{"compound": "Nb replacing one Ni atom at a depth of 0.7 Å in Ni-terminated δ-Ni2Si(100)", "system": "shortest axis b, longest axis c", "method": "rev-vdW-DF2", "remark": "a host atom moved far off its site", "height of Nb above the clean surface's top atoms [Å]": -0.67, "displacement of Nb from the lattice site [Å]": 0.57, "distance from Nb to the nearest Ni [Å]": 2.40, "distance from Nb to the nearest Si [Å]": 2.53, "Bader charge of Nb [e]": 1.00, "largest displacement of a host atom [Å]": 1.28}